Calculated properties

* tetragonal CaRhSn5 (P4/mmm, no. 123): DFT-r2SCAN unscreened intraband plasma energy 4.38 eV, smallest principal value of unscreened ħω_p 4.18 eV, lowest plasmon energy 13.86 eV, −ε1/ε2 at 633 nm 0.31, solar absorptivity of the opaque material 33 %, luminous transmittance T_lum for a 10 nm thin film 16 %
* monoclinic RhPd2Pt6 (C2/m, no. 12): DFT-r2SCAN closest Pt–Pt contact distance 2.68 angstrom, nearest-neighbour Rh–Pt distance 2.68 angstrom, nearest-neighbour Pd–Pt distance 2.71 angstrom
* monoclinic SrPbBr4 (C2/m, no. 12): DFT-r2SCAN r²SCAN energy gap without spin-orbit interaction 3.48 eV
* tetragonal Hf4InGe7 (I-4m2, no. 119): DFT-r2SCAN ωp 2.84 eV, rms band velocity at the Fermi level 5.26 ×10⁵ m/s, ρ0λ product 34.5 ×10⁻¹⁶ Ω m², lowest Drude plasma frequency 1.88 eV, plasma frequency along the direction where it is highest 3.22 eV, ρλ along the most favorable axis 27.2 ×10⁻¹⁶ Ω m²
* monoclinic Tl2MnI2Br4 (C2/m, no. 12): r²SCAN+U+rVV10 ωp 0.27 eV, rms band velocity at the Fermi level 1.97 ×10⁵ m/s, lowest Drude plasma frequency 0.11 eV, plasma frequency along the direction where it is highest 0.43 eV, ρλ along the most favorable axis 651 ×10⁻¹⁶ Ω m², current spin polarization 39 %
* GeSb2Se4 (R3m): r²SCAN+rVV10 shifted to the HSE06 gap calculated energy difference ΔE (absorption onset minus band gap) 0.01 eV, optical absorption edge at 10 μm⁻¹ (direct transitions only) 0.87 eV, coefficient of direct absorption for 589 nm light 72 per μm, photovoltaic efficiency limit of a 0.5 μm film from direct optical transitions 5.9 %
* orthorhombic GaAl4P5 (Imm2, no. 44): r²SCAN shifted to the HSE06 gap refractive index in the long-wavelength limit 2.75, optical dielectric constant 7.56, index of refraction n for 589 nm light 2.94, long-wavelength Δn 0.002, Δn at 589 nm 0.004, optical absorption edge at 1 μm⁻¹ (direct transitions only) 3.48 eV
* tetragonal Hf2CrPt (P4/mmm, no. 123): DFT-r2SCAN volume 17.2 Å3/atom
* MgCu2Au6 (C2/m): DFT-r2SCAN principal EFG component Vzz at the Mg site -0.79 ×10²¹ V/m², Mg-site field-gradient asymmetry parameter 0.73, magnitude of the Mg quadrupole coupling constant 3.82 MHz, maximum magnesium nuclear quadrupole resonance (NQR) frequency 1.06 MHz, principal EFG component Vzz at the Cu site -0.79 ×10²¹ V/m², Cu-site field-gradient asymmetry parameter 0.19
* C36 HfZn2 (P63/mmc, no. 194): DFT-r2SCAN B0 122 GPa
* tetragonal Ni9Ga2Al (P4/mmm, no. 123): DFT-r2SCAN imaginary part of the interband dielectric function at 0.5 eV 29, imaginary part of the interband dielectric function at 0.75 eV 53, imaginary part of the interband dielectric function at 1 eV 68, imaginary part of the interband dielectric function at 1.25 eV 53, imaginary part of the interband dielectric function at 1.5 eV 42, imaginary part of the interband dielectric function at 2 eV 23
* hexagonal Rb3Mo2Br9 (P63/mmc, no. 194): r²SCAN + spin-orbit coupling anisotropy constant K -0.036 MJ/m³, MCA energy -0.050 meV per magnetic atom
* hexagonal SrNi6Ga4 (P-6m2, no. 187): DFT-r2SCAN ωp 3.45 eV, rms band velocity at the Fermi level 3.32 ×10⁵ m/s, ρ0λ product 16.4 ×10⁻¹⁶ Ω m², lowest Drude plasma frequency 3.15 eV, plasma frequency along the direction where it is highest 3.59 eV, ρλ along the most favorable axis 16.1 ×10⁻¹⁶ Ω m²
* rhombohedral In3CrCl6 (R-3c, no. 167): r²SCAN+U+rVV10 average electron effective mass 3.40 m0
* Ba5Tm8Zn4O21 (I4/m): DFT-r2SCAN C11 249 GPa, C12 82.6 GPa, C13 70.1 GPa, C33 310 GPa, C44 45.9 GPa, C66 65.2 GPa
* Rb2NpO4 (I4/mmm): DFT-r2SCAN calculated Eg (direct) 1.67 eV, calculated SOC-corrected band gap 1.13 eV